{"compound": "MgW2C3", "space_group": "P63/mmc", "method": "isotropic Eliashberg theory in r²SCAN", "isotropic Eliashberg Tc [K]": 14.6}
{"compound": "Li₃Pd₂CuH₉", "space_group": "No. 164", "system": "spin-orbit: if heavy", "method": "isotropic Eliashberg theory in r²SCAN", "isotropic Eliashberg Tc [K]": 9.4}
{"compound": "MgB₂", "space_group": "No. 65", "method": "isotropic Eliashberg theory in r²SCAN", "isotropic Eliashberg Tc [K]": 2.9, "experimental value": "MgB2 (hexagonal, P6/mmm): superconducting temperature = 39 K"}
{"compound": "Na₂Pt₃Pb₅", "space_group": "No. 36", "method": "isotropic Eliashberg theory in r²SCAN", "isotropic Eliashberg Tc [K]": 1.9}